Formula  Theory  Remark  Enthalpy barrier at 298 K with respect to the free reactants on the singlet potential energy surface [kJ mol⁻¹]
gas-phase oxidative addition Mo(CH2CHCH2)Cp(CO) + CH3OH → MoH(CH2CHCH2)(CH3O)Cp(CO)  PBE0-D3(BJ)//ωB97X-D3(BJ)  the same calculation in ωB97M-V missed its lab check on activation energies; part of the path wasn't followed, so the barrier may be higher  3.1